First-principles data

Calculations on a surface O atom (bonded to Si, and to Mo of the adsorbate; 0.4 Å below the adsorbate-free surface's top heavy atom) beside the adsorbed product of the step O-MoCl4* + N2H4 → O-MoCl3(NHNH2)* + HCl (earlier: MoCl5 binds at O-H and loses Cl as HCl) on silanol-terminated SiO2 (α-cristobalite, (101) face) with 4.9 single ≡Si–OH sites per nm² (adsorbed at a surface density of 0.61 × 10¹⁴ per cm²) with r²SCAN+rVV10 (remark: the product may have lower forms) yield a bond distance R(O–Si) of 1.63 Å and an O–Mo(ads) bond length of 1.86 Å.